Computed values

Calculations on the gas-phase reaction CpRh(CO)2 + HBr → RhBr(CO)$_2$ + C5H6 with transition-state theory with Eckart tunneling on ωB97M-V//ωB97X-D3(BJ) (remark: this method missed its lab check on rates; a lower saddle may exist) yield a decadic logarithm of the fraction of reactive collisions in the infinite-pressure limit at 100 °C of -18.0, a decadic logarithm of the fraction of reactive collisions in the infinite-pressure limit at 200 °C of -15.2, a decadic logarithm of the fraction of reactive collisions in the infinite-pressure limit at 300 °C of -13.3 and a decadic logarithm of the fraction of reactive collisions in the infinite-pressure limit at 400 °C of -12.0.

Calculations on the SiH(CH$_3$)$_2$(N(CH$_3$)$_2$) + SiH$_3$CH$_3$ product channel of the gas-phase SiH(CH$_3$)$_3$ + SiH$_3$N(CH$_3$)$_2$ reaction with transition-state theory with Eckart tunneling on ωB97M-V//ωB97X-D3(BJ) (remark: not checked against measurements) yield a decadic logarithm of the fraction of reactive collisions in the infinite-pressure limit at 100 °C of -33.3, a decadic logarithm of the fraction of reactive collisions in the infinite-pressure limit at 200 °C of -27.8, a decadic logarithm of the fraction of reactive collisions in the infinite-pressure limit at 300 °C of -24.2 and a decadic logarithm of the fraction of reactive collisions in the infinite-pressure limit at 400 °C of -21.7.